DFT results

1. BaTe2 in Pnma: r2SCAN+rVV10 dE_g/dP 8.1 meV/GPa, calculated band gap volume deformation potential -0.30 eV, calculated V(∂E_g^dir/∂V) -0.60 eV, bulk modulus B 36.9 GPa
2. Br₅GaTl₄ in I4/mmm: r2SCAN+rVV10 mean atoms-in-molecules (AIM) basin volume for Tl 32.5 Å^3, mean atoms-in-molecules (AIM) basin volume for Ga 26.0 Å^3, mean atoms-in-molecules (AIM) basin volume for Br 38.3 Å^3
3. Cu₃O₁₆P₄Ti in Pm: DFT-r2SCAN electron density-of-states effective mass 2.9 m_0, N_c at room temperature 1.2e+20 cm^-3, splitting between the lowest CB and the next like-spin CB 0.08 eV, m_h* 2.8 m_0, m_h* (DOS) 7.0 m_0, effective density of states for holes at room temperature 4.7e+20 cm^-3
4. ordered In₁.₇₅Ga₀.₂₅O₃ in C2/c: DFT-r2SCAN compression modulus 172 GPa
5. F₅LiNaPd in C2/c: DFT-r2SCAN average Bader charge of Na 0.92 e, average Bader charge of Li 0.91 e, average Bader charge of Pd 1.62 e, average Bader charge of F -0.69 e
6. GaSr₂Zn₃ in Cm: DFT-r2SCAN occupation n_3d per Zn atom 10, zinc 3d band centre (filled states only, Fermi level at zero) -7.26 eV, occupation n_4s per Ga atom 1.7, gallium 4s band centre (filled states only, Fermi level at zero) -5.95 eV, occupation n_4p per Ga atom 3.6, gallium 4p band centre (filled states only, Fermi level at zero) -1.70 eV
7. Cu₅P₂Sr in Immm: DFT-r2SCAN minimum Cu–P interatomic distance 2.25 Å, minimum Sr–P interatomic distance 3.03 Å
8. Mn₅Nb₆Ru in Immm: DFT-r2SCAN ρ × λ (worst axis) 14.7 ×10⁻¹⁶ Ω m²
9. RbSrRhF6 in Imma: DFT-r2SCAN average Bader charge of Rb 0.93 e, average Bader charge of Sr 1.73 e, average Bader charge of Rh 1.66 e, average Bader charge of F -0.72 e
10. CsNO₃ in P3₁: DFT-r2SCAN second-order elastic constant C11 34.6 GPa, second-order elastic constant C12 13.4 GPa, second-order elastic constant C13 14.2 GPa, second-order elastic constant C33 33.6 GPa, second-order elastic constant C44 11.2 GPa, second-order elastic constant C14 -0.3 GPa
11. Ag₃Al₄Zn in Pmn2₁: DFT-r2SCAN average volume per atom 16.2 Å3/atom
12. BaCr₂O₈Pa in P1̄: r2SCAN+U ΔH_f -2.71 eV atom⁻¹
13. InNi₄Zn in C2/m: DFT-r2SCAN modulus of the indium nuclear quadrupole coupling e²Qq/h 99.3 MHz, highest nuclear quadrupole resonance frequency of indium 15.2 MHz
14. La2VPt3Ge4 in P-4m2: DFT-r2SCAN minimum Pt–Ge interatomic distance 2.51 Å, minimum V–Ge interatomic distance 2.58 Å, minimum La–Ge interatomic distance 3.32 Å
15. K₃Na₈Fe(NO₃)₂(SO₄)₆·6H₂O in R3̄: r2SCAN+U+rVV10 second-order elastic constant C11 55.8 GPa, second-order elastic constant C12 21.3 GPa, second-order elastic constant C13 24.1 GPa, second-order elastic constant C33 59.5 GPa, second-order elastic constant C44 16.4 GPa, second-order elastic constant C14 4.2 GPa
16. MnVO₄·H₂O in C2/c: r2SCAN+U shifted to the HSE06 gap static refractive index n(0) 1.98, high-frequency dielectric constant ε_∞ 3.91, real part of the complex refractive index at 589 nm 2.05, long-wavelength birefringence 0.201, birefringence (λ = 589 nm) 0.219, Abbe number 19
17. Rh₈SrY₃ in R3m: DFT-r2SCAN electronic density of states at the Fermi level N(E_F) 0.54 per eV per atom
18. Ga₂Ir₃Sr in P6/mmm: DFT-r2SCAN average volume per atom 17.7 Å3/atom
19. GaSe₃Y₄ in Pm3̄m: DFT-r2SCAN imaginary dielectric function ε_2 (interband only) at 0.5 eV 19, imaginary dielectric function ε_2 (interband only) at 0.75 eV 30, imaginary dielectric function ε_2 (interband only) at 1 eV 26, imaginary dielectric function ε_2 (interband only) at 1.25 eV 20, imaginary dielectric function ε_2 (interband only) at 1.5 eV 12, imaginary dielectric function ε_2 (interband only) at 2 eV 7.0
20. h-PRuZr: DFT-r2SCAN volume-specific absorption cross-section σ_abs/V of a small sphere in H₂O (400–700 nm) 10 μm²/μm³, volume-specific absorption cross-section σ_abs/V of a small sphere in H₂O (700–1350 nm) 4.3 μm²/μm³
21. CoNi₆Sn in P6̄m2: DFT-r2SCAN net spin moment 0.63 μB per atom
22. Au₄InZn₂ in R3̄m: DFT-r2SCAN mean atoms-in-molecules (AIM) basin volume for Au 21.9 Å^3, mean atoms-in-molecules (AIM) basin volume for Zn 11.7 Å^3, mean atoms-in-molecules (AIM) basin volume for In 16.6 Å^3
23. Al₃Ga₂Mg₃ in P6₃/mmc: DFT-r2SCAN imaginary dielectric function ε_2 (interband only) at 0.5 eV 103, imaginary dielectric function ε_2 (interband only) at 0.75 eV 119, imaginary dielectric function ε_2 (interband only) at 1 eV 97, imaginary dielectric function ε_2 (interband only) at 1.25 eV 88, imaginary dielectric function ε_2 (interband only) at 1.5 eV 59, imaginary dielectric function ε_2 (interband only) at 2 eV 36
24. Cu₂MnSe₄Si in Pmn2₁: DFT-r2SCAN second-order elastic constant C11 103 GPa, second-order elastic constant C12 51.3 GPa, second-order elastic constant C13 44.8 GPa, second-order elastic constant C22 97.6 GPa, second-order elastic constant C23 43.8 GPa, second-order elastic constant C33 122 GPa